| compound | symmetry | case | theory | remark | ionisation energy [eV] | measured |
|---|---|---|---|---|---|---|
| BN (boron nitride) | F-43m, #216 | (1 1 0) surface, 5.1 Å film | PBE | - | 6.50 | - |
| α-NaFeO2-type potassium bismuth sulfide(11-20) surface | - | 12.3 Å film | PBE | - | 4.43 | - |
| Sb4S3Te3 | - | 2D slab | SCAN | - | 5.43 | - |
| Y2O3 (yttrium oxide) | Pccn, #56 | (0 1 0) surface, 12.1 Å film | r2SCAN | - | 4.22 | - |
| Si5C(1 0 0) surface | I-4m2, #119 | 3.6 Å film, hydrogen-capped | PBEsol | - | 4.31 | - |
| Mo3WS8 | Cm, #8 | 2D slab, 2 layers | PBE+D3(BJ) | doubtful | 5.32 | - |
| InS (indium monosulfide) | P-6m2, #187 | 2D slab, 3 layers | HSEsol | - | 6.49 | - |
| rock-salt magnesium sulfide(0 0 1) surface | Fm-3m, #225 | 15.5 Å film | LDA | - | 5.84 | - |
| PdSeS(1 0 0) surface | Pca2_1, #29 | 8.5 Å film | HSE03 | doubtful: the step to a band edge, which was taken from another method's bands, may not hold here | 5.37 | - |
| α-SnS | Pnma | (010) surface, 6.0 Å film | LDA | doubtful | 5.18 | SnS (Pnma): ionisation energy = 4.71 eV (single crystal, 300 K, XPS) |
| monoclinic ZrO2 | P21/c | (010) surface, 7.8 Å film | LDA | - | 3.89 | - |
| GeSi2N4(0 1 0) surface | P2_1/m, #11 | 4.4 Å film | PBEsol | - | 5.95 | - |